DFT results

Compound & Space group & Case & Functional & Result \\
\hline
Hf5CuSn3 & P63/mcm & +2% biaxial strain in the (0001) plane & r2SCAN & density of states within about 0.4 eV of the Fermi level 0.687 states/eV per atom; energy relative to the unstrained cell 13.98 meV/atom; mean in-plane stress, positive in tension 5.241 GPa \\
Sn2SiGe3 & Cm & +1.5% uniaxial strain along [010], other dimensions held & PBEsol & density of states within about 0.4 eV of the Fermi level 0.122 states/eV per atom; energy relative to the unstrained cell 1.767 meV/atom; uniaxial stress, positive in tension 1.575 GPa \\